DFT results

r2SCAN-D4//rev-vdW-DF2 gives solid Zn(C7H10N2)(acac)2 (C7H10N2 has SMILES CN(C)c1ccncc1) (molecular crystal, space group Fdd2, 2 formula units per primitive cell) (remark: the same calculation in rev-vdW-DF2 missed its lab check on differences between like compounds) a static sublimation energy (no vibrations) of 187.7 kJ/mol, a sublimation enthalpy at 298 K (estimated as the static energy minus 2RT) of 182.8 kJ/mol and a D4 dispersion part of the static sublimation energy of 94.9 kJ/mol.

transition-state theory on HSE06-D3(BJ)//r2SCAN+rVV10 gives bis(cyclopentadienyl)ruthenium adsorbed on a full inhibitor layer of acetylacetone (enol) (bound by Hacac + NH2* → C5H7O2* + NH3; 3.4 per nm²) on a-Si$_{3}$N$_{4}$ slab terminated by NH$_{2}$ (4.3 nm⁻²) and NH (4.3 nm⁻²) (1.16 nm² cell) (remark: not checked against measurements; one patch of a glass that a learned potential made; the slab has a lower form; with estimated vibrations) a Arrhenius activation energy of molecular desorption (250 °C) of 0.51 eV, a log10 of the rate constant of molecular desorption in s⁻¹ (150 °C) of 10.2, a log10 of the rate constant of molecular desorption in s⁻¹ (250 °C) of 11.4 and a log10 of the rate constant of molecular desorption in s⁻¹ (350 °C) of 12.2.

PBEsol gives F on C's site in a stack of monoclinic HfO2(001) between Ti3AlC(001) electrodes (2.1 Å inside the electrode from interface 1, at a site bonded to 6 Ti, 7.5×10¹³ per cm²) (remark: one site in one model; includes a wider rearrangement of the stack; the oxide holds a little charge at the Fermi level; only its sign was checked against measurements) a shift of the electron barrier (positive if the effective work function rises) of 0.02 eV.

harmonic transition-state theory on rev-vdW-DF2 gives the elementary step CH$_{3}$NHCH$_{2}$* + * → CH$_{3}$NHCH* + H* on W(110) (remark: this method missed its lab check on barriers) a log10 of the forward rate constant in s⁻¹ (200 °C) of 9.2, a log10 of the forward rate constant in s⁻¹ (300 °C) of 9.9, a log10 of the forward rate constant in s⁻¹ (400 °C) of 10.4 and a log10 of the backward rate constant in s⁻¹ (300 °C, per site at unit coverages) of 5.0.

r²SCAN predicts that a F-for-O substitution in alpha-quartz germanium oxide (space group P3$_{1}$21, trigonal) (in its lowest form at each charge) (remark: not checked against measurements) has a relaxation volume (charge +1, Fermi level at the valence band top) of -1.3 Å³, a relaxation volume (charge +1, Fermi level at the conduction band bottom) of 5.3 Å³, a slope of the formation energy with tensile biaxial strain in the (001) plane (charge +1, Fermi level at the valence band top) of 18 meV/%, a slope of the formation energy with tensile strain under uniaxial stress along [100] (charge +1, Fermi level at the valence band top, minimum over orientations) of -4 meV/% and a slope of the formation energy with tensile strain under uniaxial stress along [100] (charge +1, Fermi level at the valence band top, maximum over orientations) of 14 meV/%.

HSE06 on r2SCAN geometries gives an In atom (bonded to 4 O at 2.05 to 2.12 Å) in amorphous mixed oxide of indium, gallium and zinc in the atomic proportions 2:1:1 (defect-free, quenched sample 5) (remark: such values missed their lab check, which had only other elements; a learned potential made the glass) a quadrupole coupling C_Q of ¹¹⁵In of -342 MHz.

transition-state theory on r2SCAN+rVV10 predicts that triethylaluminium adsorbed on a full inhibitor layer of butanethiol (bound by BuSH → C4H9S* + ½ H2; 5.9 per nm²) on Mo(110) (clean surface) (1.54 nm² cell) (remark: not checked against measurements; with estimated vibrations) has a log10 of the rate constant of molecular desorption in s⁻¹ (150 °C) of 12.2.

ωB97M-V//ωB97X-D3(BJ) gives gaseous MoO(Me-amd) (name: (N,N'-dimethylacetamidinato)oxomolybdenum) (remark: not checked against measurements; a ground state's spin is unsure) an adiabatic electron affinity of 0.33 eV and an anion vertical detachment energy of 0.39 eV.